Simulation summary

crystal & symmetry & case & method & remark & Cauchy stress at 10% tensile strain [GPa] & Cauchy stress at 12.5% tensile strain [GPa] & Cauchy stress at 15% tensile strain [GPa] & Cauchy stress at 17.5% tensile strain [GPa] & Cauchy stress at 20% tensile strain [GPa] & Cauchy stress at 22.5% tensile strain [GPa] \\
\hline
Ru (elemental ruthenium) & P63/mmc, No. 194 & constant hydrostatic P = 8 GPa, tension ∥ [0001], other σ_ij relaxed, σ and ε referenced to the state under P alone & GGA-PBEsol & past the first instability in r2SCAN & 49.6 & 56.3 & 59.8 & 60.7 & 60.7 & 60.2 \\